crystal & symmetry & case & functional & remark & result \\
\hline
Ru(0001) slab with an ordered (2×2) overlayer of O adatoms in threefold hcp positions (¼ monolayer) & - & F atom (bonded to C) of intact adsorbed CH2F2, adsorbate coverage of 0.99 per nm² & RPBE ΔSCF on r2SCAN+rVV10 geometries & not checked against measurements & ΔBE(F 1s) vs. F bonded to C in CH₂F₂(g) (adsorbate-free surface work function Φ added) -1.04 eV \\
fluorinated m-HfO₂(001) with 7.6 bridging F/nm² & - & F atom (bonded to Hf of the surface) of reacted MoF6 (split into F5Mo (on Hf and O) and F (on Hf)), adsorbate coverage of 0.95 per nm² & PBEsol ΔSCF on r2SCAN+rVV10 geometries & not checked against measurements; one of several forms of this termination; the surface is metastable, as it has a lower form; other products may be lower & F 1s XPS chemical shift referenced to the F atom bonded to Mo in the free MoF₆ molecule -3.18 eV \\
GaAs(110) (clean surface) & - & F atom (bonded to Ga of the surface; one of 2 alike) of reacted SF6 (split into F3S (with no bond to the surface) and 3 × F (on Ga)), adsorbate coverage of 0.74 per nm² & r2SCAN ΔSCF on r2SCAN+rVV10 geometries & not checked against measurements; other products may be lower & F 1s XPS chemical shift referenced to the F atom bonded to S in the free SF₆ molecule -5.42 eV; initial-state term of ΔE_B(F 1s) relative to F attached to S in SF₆ gas -2.24 eV; final-state relaxation contribution to the F 1s chemical shift from fluorine bonded to sulfur in the free SF₆ molecule -3.18 eV \\
Si(111), with one H on each top Si atom & - & F atom (in ClF, which has no bond to the surface; bonded to Cl) of reacted ClF3 (split into ClF (with no bond to the surface) and 2 × F (on Si)), coverage 0.87 per nm² & HSE06 ΔSCF on r2SCAN+rVV10 geometries & not checked against measurements; other products may be lower; less sure, as electrons probably drifted into a level that the hole pulls down; a charge-transfer final state, so the main line may lie higher & E_B(F 1s) minus mean E_B of the 3 F bonded to Cl in gaseous ClF₃ -3.27 eV \\
hydroxylated anatase TiO2(001), with 4.7 terminal OH per nm² & - & F atom (in F3Ti; bonded to Ti; one of 3 alike) of the adsorbed product of the step O-H* + TiF4 → O-TiF3* + HF, coverage 0.78 per nm² & r2SCAN ΔSCF on r2SCAN+rVV10 geometries & not checked against measurements; the real surface's full reconstruction is left out; the product may have lower forms & F 1s XPS chemical shift referenced to the F atom bonded to Ti in the free TiF₄ molecule -2.78 eV; initial-state term of ΔE_B(F 1s) relative to F attached to Ti in TiF₄ gas -1.22 eV; final-state relaxation contribution to the F 1s chemical shift from fluorine bonded to titanium in the free TiF₄ molecule -1.56 eV \\
monoclinic zirconia & P2₁/c & defect pair of the fluorine interstitial and niobium at the zirconium position, charge 0, atom: F with 4 Zr at 2.15 to 2.74 Å and 7 O at 2.30 to 2.73 Å, part of the defect & PBEsol ΔSCF on r2SCAN geometries & such values missed their lab check, which had only other elements & F 1s BE shift referenced to the fluorine-on-oxygen defect with charge +1 -1.86 eV \\
bare bixbyite In2O3(111) & - & F atom (in F3Si; bonded to Si; one of 3 alike) of reacted SiF4 (split into F3Si (on O) and F (on In)), coverage 0.56 per nm² & HSE06 ΔSCF on r2SCAN+rVV10 geometries & not checked against measurements; other products may be lower & F 1s XPS chemical shift referenced to the F atom bonded to Si in the free SiF₄ molecule -2.37 eV \\
H-covered Ge(100)-p(2×1) with all dimers doubly occupied (one H per dimer Ge) & - & F atom (in ClFH; bonded to Cl) of reacted ClF3 (split into ClF (on H) and 2 × F (on Ge)), adsorbate coverage of 0.78 per nm² & HSE06 ΔSCF on r2SCAN+rVV10 geometries & not checked against measurements; other products may be lower; less sure, as electrons probably drifted into a level that the hole pulls down & E_B(F 1s) minus mean E_B of the 3 F bonded to Cl in gaseous ClF₃ -6.35 eV \\
GaN(101̄0) (clean surface) & - & F atom (in F3S; bonded to S; F-S 1.67 Å) of reacted SF6 (split into F3S (on N), F (on N) and 2 × F (on Ga)), adsorbate coverage of 1.01 per nm² & HSE06 ΔSCF on r2SCAN+rVV10 geometries & not checked against measurements; other products may be lower & F 1s XPS chemical shift referenced to the F atom bonded to S in the free SF₆ molecule -5.24 eV \\
amorphous Al2O3 with 7.2 F per nm² & - & F atom (bonded to 2 Al of the surface; F-surface Al 1.90 to 1.91 Å) of reacted F2 (split into 2 × F (on Al)), coverage 0.90 per nm² & HSE06 ΔSCF on r2SCAN+rVV10 geometries & not checked against measurements; one small patch, and a learned potential made the glass; the surface is metastable, as it has a lower form; other products may be lower & F 1s BE shift (reference: F attached to F in F₂ vapor) -5.12 eV \\
bare AlN(10-10) & - & F atom (bonded to C, and to Al of the surface) of intact adsorbed octafluorocyclobutane, coverage 1.08 per nm² & HSE06 ΔSCF on r2SCAN+rVV10 geometries & not checked against measurements; less sure, as electrons probably drifted into a level that the hole pulls down & F 1s XPS chemical shift referenced to the F atom bonded to C in the free C₄F₈ molecule -0.33 eV \\